DFT results

| compound | case | method | remark | result |
|---|---|---|---|---|
| clean molybdenum (110) surface | reaction MoCl5 → MoCl4* + Cl* at a full inhibitor layer of (dimethylamino)dimethyl(octyl)silane (bound by SiMe2(nOct)(NMe2) → SiC12H28N* + ½ H2; 2.6 per nm²), in-plane cell area 1.54 nm² | optB88-vdW//r²SCAN+rVV10 | not checked against measurements; from a constrained structure, not a true saddle | ΔE<sub>TS</sub> (vs. separated reactants) -0.71 eV |
| clean ruthenium (0001) surface | (tert-butylimido)tris(dimethylamido)tantalum adsorbed on a full inhibitor layer of butanethiol (bound by BuSH → C4H9S* + ½ H2; 5.7 per nm²), less one molecule per cell,, in-plane cell area 1.57 nm² | r²SCAN+rVV10 | - | shortest H···H distance between the molecule and an inhibitor 2.19 Å; precursor Ta height above the top non-hydrogen atom of the undisturbed layer 2.4 Å; adsorbate net charge from Bader analysis 0.01 e |
| a-HfO<sub>2</sub> with a surface OH coverage of 6.7 per nm² | reaction MoCl5 → MoCl4* + Cl* at a full inhibitor layer of bis(dimethylamino)dimethylsilane (bound by SiMe2(NMe2)2 + H* → SiC4H12N* + C2H7N; 1.7 per nm²), less one molecule per cell,, in-plane cell area 1.19 nm² | optB88-vdW//r²SCAN+rVV10 | not checked against measurements; in the adsorbed product the ligand only bridges to the surface; one patch of a glass that a learned potential made | ΔE<sub>r</sub> for forming the adsorbed products from the non-interacting reactants -2.10 eV |
| SiO<sub>2</sub>(101) (α-cristobalite, OCH<sub>3</sub> coverage 4.9 nm⁻²) | MoOCl4 adsorbed, in-plane cell area 1.63 nm² | transition-state theory on HSE06-D3(BJ)//r²SCAN+rVV10 | not checked against measurements | E<sub>a</sub>(molecular desorption, 250 °C) in the Arrhenius rate law 0.64 eV; log10 of the molecular desorption rate constant in s⁻¹ at 150 °C 9.7; log10 of the molecular desorption rate constant in s⁻¹ at 250 °C 11.2; log10 of the molecular desorption rate constant in s⁻¹ at 350 °C 12.2; log10 of the molecular desorption rate constant in s⁻¹ at 450 °C 12.8 |